compound & symmetry & system & functional & remark & result \\
\hline
zinc-blende InP & - & P antisite on the In site paired with N substituting for P, +1 charge state, S = 1/2, near-C3v symmetry & r²SCAN on HSE06 geometries & this charge is never the stable one & total spin population on the In atoms -0.02 electrons; total spin population on the N atoms 0.83 electrons; total spin population on the P atoms 0.19 electrons \\
monoclinic HfO2 & P21/c & Sn on Hf's site next to Ta on Hf's site, net spin 0 μB at charge +1 and 1 μB at charge 0, in a metastable form at charge 0 & r2SCAN & one charge is never the lowest (negative U); such values missed their lab check & Franck–Condon relaxation energy in charge state +1 after a vertical transition from charge state 0 1.14 eV; S$_{HR}$ in charge state +1, from the geometry of charge state 0 21; effective mode energy in charge state +1, one-dimensional +1/0 configuration coordinate 50 meV; Franck–Condon relaxation energy in charge state 0 after a vertical transition from charge state +1 0.71 eV; S$_{HR}$ in charge state 0, from the geometry of charge state +1 14; effective mode energy in charge state 0, one-dimensional +1/0 configuration coordinate 39 meV \\
baddeleyite (ZrO$_2$) & - & H interstitial paired with Al substituting for Zr, charge -1, spin 1/2, about C1 symmetry, nucleus: Zr with 7 O at 2.07 to 2.32 Å, 3.32 Å from the atom with the most spin & PBEsol on HSE06 geometries & this charge is never the stable one & net unpaired spin inside the atomic Voronoi polyhedron 0.076 electrons \\
Al(CH3)2 adsorbed on Al-terminated γ-TiAl(110) precovered with 4.4 N(CH3)2 per nm² & - & 1.37 nm² cell & optB88-vdW//rev-vdW-DF2 & the same calculation in rev-vdW-DF2 missed its lab check on clean surfaces; the layer rearranges into a higher form than its reference, and a lower one may exist; an adsorbed state may be short-lived & change in adsorption energy relative to the clean surface (positive = weaker binding) 0.22 eV \\
reaction [Hg(H$_2$O)$_6$]²⁺ + C$_5$H$_7$O$_2$⁻ ⇌ [Hg(C$_5$H$_7$O$_2$)(H$_2$O)$_3$]⁺ + 3 H$_2$O in aqueous solution & - & ligand, in any protonation state: acetylacetonate & ωB97M-V/SMD//B3LYP-D4 with no outer waters & this method missed its lab check; the method's mean absolute error on like measurements is 9.3 log units & log10 K$_{assoc}$ at T = 25 °C 20.3; Δ$_r$G° at 25 °C -116.1 kJ/mol \\
hydrogenated amorphous silicon-carbon alloy (a-SiC:H) with 42 at.% H (model composition Si$_{40}$C$_{44}$H$_{60}$) & - & reaction Si-H + HBr → Si-Br + H2 of one molecule with one Si-H bond, at one 1.48 Å bond picked as typical, with the attacked Si bonded to 1 H and 3 C, and the leaving H to 1 Si, with the molecule beside it, before it reacts & r²SCAN+rVV10 & the glass is a bond-switching model & distance between the attacked Si and the leaving H 1.48 Å; Si(attacked)–Br(molecule) distance 4.06 Å; distance between the attacking molecule's bromine and the transferring hydrogen 1.52 Å; H(leaving)–H(transferred) distance 3.84 Å \\
amorphous InGaZnO$_4$ with 6.9 OH groups/nm² & - & C atom (in C12H33N4Zr; bonded to 3 H and N; one of 4 alike) of reacted Zr(NEtMe)4 (turned into C12H33N4Zr (with H from the slab, on Ga and O)), adsorption density 0.43 nm⁻² & r²SCAN ΔSCF on r²SCAN+rVV10 geometries & not checked against measurements; one small patch, and a learned potential made the glass; the surface is metastable, as it has a lower form; other products may be lower & carbon 1s core-level binding-energy shift relative to gas-phase TEMAZ C bonded to 3 H and N, averaged over 4 atoms -0.85 eV; initial-state part of the C 1s shift (relative to C bonded to 3 H and N in gaseous Zr(NEtMe)4, a mean over 4 such atoms) -0.04 eV; final-state (screening) part of the C 1s shift (relative to C bonded to 3 H and N in gaseous Zr(NEtMe)4, a mean over 4 such atoms) -0.81 eV \\
rutile (TiO$_2$) & - & Ru substituting for Ti, charge -1, spin 1/2, about D2h symmetry, nucleus: Ru with 6 O at 2.00 to 2.05 Å, part of the defect and with the most spin & DD-PBE0 on HSE06 geometries & transition-metal guests' couplings missed their lab check; the orbital term is left out, and may be large & A$_{iso}$(¹⁰¹Ru) 67.9 MHz; ¹⁰¹Ru uniaxial hyperfine parameter (A∥ − A$_{iso}$)/2 32.2 MHz \\
hexagonal La$_2$O$_3$ & P$\bar{3}$m1 & Ti substituting for La, charge 0, spin 1/2, about Cs symmetry, nucleus: La with 7 O at 2.34 to 2.73 Å, 3.42 Å from the atom with the most spin, mean of 2 alike & r²SCAN on HSE06 geometries & hardly checked against measurements for such a metal; the isotropic part lacks core polarization & ¹³⁹La Fermi contact hyperfine coupling 0.09 MHz; ¹³⁹La dipolar hyperfine term A$_{dip}$ (A∥ = A$_{iso}$ + 2A_dip) -0.02 MHz \\
(000$\bar{1}$) face of 4H-SiC with one hydrogen atom bonded to every surface carbon atom & - & etch step H(g) → H (on the site's own C), with the surface's Si-C (the named bond) parted, which frees CH4 (the first reaction of H• near the C-Si back bond of (*Si)CH3; once the site has reacted with 2 H2), 0.98 nm² surface cell & HSE06-D3(BJ)//r²SCAN+rVV10 & on the hexagonally stacked one of this polytype's two terraces & calculated electronic band gap of the thin slab prior to the step, with surface states included 3.47 eV; vacuum-referenced highest occupied eigenvalue of the slab prior to the step -4.69 eV; vacuum-aligned LUMO level of the starting slab -1.22 eV; calculated E$_{gap}$ (thin slab, incl. surface states, TS) 2.11 eV; calculated electronic gap of the thin slab model with surface-bound products, counting surface states 1.39 eV \\
α-Ga2O3 (R-3c) with Si on 3.12% of the Ga sites (1.3×10²¹ cm⁻³) & - & periodic array of neutral dopants, at the undoped r2SCAN lattice, no spin-orbit coupling & LAK on r²SCAN geometries & the same calculation in HSE06 missed its lab check & conductivity effective mass along c (pristine host, rigid-band model, same electron density) 0.455 mₑ; rigid-band optical mass m*$_{opt}$ perpendicular to c of the undoped crystal at matched electron density 0.430 mₑ \\
NH$_3$ on Ru(10$\bar{1}$5) with 1.2 DMBD nm⁻² preadsorbed & - & 1.69 nm² cell, dmbd: 2,3-dimethylbutadiene & RPBE//rev-vdW-DF2 & the same calculation in rev-vdW-DF2 missed its lab check on clean surfaces & adsorption energy (negative values indicate binding) -0.70 eV \\
one Sr atom on a free-standing InSe monolayer missing one Se atom from its upper face & - & - & HSE06+rVV10 on r²SCAN+rVV10 geometries & the same calculation in r2SCAN+rVV10 missed its lab check & relative energy of the permeation transition state (reference: isolated atom) -1.83 eV; energy at the top of the pass-through path measured from the adatom state on the pristine monolayer -0.58 eV \\
InP (F-43m) with Mn replacing 3.12% of the In atoms (6.1×10²⁰ cm⁻³) & - & periodic neutral doping, host r2SCAN-rVV10 lattice, site symmetry -43m, without spin-orbit coupling & r2SCAN & not checked against measurements & mean position of the minority-spin Mn d resonance in the conduction band with respect to the valence band top 2.06 eV; minority-spin Mn d conduction-band level bottom above the VBM 1.82 eV; E$_{top}$ of the minority-spin Mn d conduction-band level − E$_{VBM}$ 2.83 eV; occupied fraction of the Mn d-derived minority-spin level inside the conduction band 0.0 %; fraction of the minority-spin Mn d conduction-band state localized on Mn 53 % \\
(2×1)-reconstructed Si(100) surface with each dimer atom capped by a single F & - & etch step (*Si)2(*SiF)SiF + Cl2(g) → (*Si)2SiClF + *SiClF (Cl2 breaking the Si-Si dimer bond), 1.18 nm² surface cell & transition-state theory on RPBE//r²SCAN+rVV10 & r2SCAN+rVV10 missed its lab check on barriers; a lower path may exist; for an etchant aimed at that atom, though a free one may go elsewhere & log10 of the elementary-step rate per free surface site in s⁻¹ from the gas at p = 1 Torr and T = 25 °C -10.2; log10 of the elementary-step rate per free surface site in s⁻¹ from the gas at p = 1 Torr and T = 250 °C -4.7; log10 of the elementary-step rate per free surface site in s⁻¹ from the gas at p = 1 Torr and T = 600 °C -1.7 \\
amorphous In-Zn-O with In:Zn = 1:5 & - & O atom (bonded to 4 Zn; 2.96 Å from the defect) at an O vacancy holding two H (charge +2; as one H on metal and a hydroxyl; the missing O was bonded to 4 Zn; nearest metals Zn at 1.7 Å, Zn at 2.0 Å, Zn at 2.2 Å, Zn at 2.6 Å and In at 3.1 Å) & HSE06 on r²SCAN geometries & such values missed their lab check; a learned potential made the glass; includes a lasting rearrangement of the glass & ¹⁷O quadrupole coupling constant (C_Q) -1.44 MHz \\